We ran r2SCAN+U on orthorhombic Na2TiCl4 (Pbam) and found that its principal EFG component V_zz at the Na site is 0.45 ×10²¹ V/m², its asymmetry parameter of the electric field gradient at Na is 0.96, its Na quadrupolar coupling magnitude is 1.13 MHz, its highest zero-field quadrupole resonance frequency of the Na nuclei is 0.646 MHz, its principal EFG component V_zz at the Ti site is 4.32 ×10²¹ V/m² and its asymmetry parameter of the electric field gradient at Ti is 0.80.
When triclinic C9H12N4O4S (P-1) is calculated with r2SCAN+rVV10, the principal EFG component V_zz at the S site is 20.2 ×10²¹ V/m², the asymmetry parameter of the electric field gradient at S is 0.78, the S quadrupolar coupling magnitude is 33.8 MHz and the highest zero-field quadrupole resonance frequency of the S nuclei is 18.6 MHz.
When Na3Ce2InS6 (C2/m) is calculated with r2SCAN, the principal EFG component V_zz at the In site is -1.27 ×10²¹ V/m², the asymmetry parameter of the electric field gradient at In is 0.12, the In quadrupolar coupling magnitude is 23.8 MHz and the highest zero-field quadrupole resonance frequency of the In nuclei is 3.96 MHz.
When rhombohedral KNaGa2Br8 (R-3) is calculated with r2SCAN+rVV10, the principal EFG component V_zz at the K site is -0.29 ×10²¹ V/m², the asymmetry parameter of the electric field gradient at K is 0.00, the K quadrupolar coupling magnitude is 0.424 MHz, the highest zero-field quadrupole resonance frequency of the K nuclei is 0.212 MHz, the principal EFG component V_zz at the Na site is -0.086 ×10²¹ V/m² and the asymmetry parameter of the electric field gradient at Na is 0.00.
When tetragonal La2MgPd5 (I4mm) is calculated with r2SCAN, the principal EFG component V_zz at the La site is -8.65 ×10²¹ V/m², the asymmetry parameter of the electric field gradient at La is 0.39, the La quadrupolar coupling magnitude is 43.1 MHz, the highest zero-field quadrupole resonance frequency of the La nuclei is 9.09 MHz, the principal EFG component V_zz at the Mg site is 1.92 ×10²¹ V/m² and the asymmetry parameter of the electric field gradient at Mg is 0.00.
When orthorhombic Tl2CdBr2Cl2 (Ama2) is calculated with r2SCAN+rVV10, the principal EFG component V_zz at the Cd site is 1.86 ×10²¹ V/m², the asymmetry parameter of the electric field gradient at Cd is 0.55, the principal EFG component V_zz at the Br site is 19.9 ×10²¹ V/m², the asymmetry parameter of the electric field gradient at Br is 0.36, the Br quadrupolar coupling magnitude is 149 MHz and the highest zero-field quadrupole resonance frequency of the Br nuclei is 75.9 MHz.
When orthorhombic Ti3PdZn4 (Pmmn) is calculated with r2SCAN, the principal EFG component V_zz at the Pd site is 4.76 ×10²¹ V/m², the asymmetry parameter of the electric field gradient at Pd is 0.20, the Pd quadrupolar coupling magnitude is 76.0 MHz and the highest zero-field quadrupole resonance frequency of the Pd nuclei is 22.6 MHz.
When orthorhombic BiSn2Te3 (Immm) is calculated with r2SCAN+rVV10, the principal EFG component V_zz at the Bi site is -20.5 ×10²¹ V/m², the asymmetry parameter of the electric field gradient at Bi is 0.58, the Bi quadrupolar coupling magnitude is 209 MHz, the highest zero-field quadrupole resonance frequency of the Bi nuclei is 33.9 MHz, the principal EFG component V_zz at the Sn site is 2.82 ×10²¹ V/m² and the asymmetry parameter of the electric field gradient at Sn is 0.04.